* η-manganese(II) nitride: MS-B86bl calculated band gap 0.00 eV
* trigonal Pt2Zr3 (No. 164): PET-MAD-S 1.6 (machine-learned potential) (remark: doubtful: it relaxed to a cell whose proportions differ from the given one's by over 8%) volume 21.1 Å^3/atom